formula; symmetry; theory; B/G ratio; longitudinal sound velocity v_L [km s⁻¹]; transverse speed of sound [km s⁻¹]; average speed of sound [km s⁻¹]; Debye temp. [K]; minimum lattice thermal conductivity κ_min [W/mK]
PtSnS; Pca2_1, orthorhombic; DFT (r2SCAN); 1.87; 4.69; 2.62; 2.92; 323; 0.76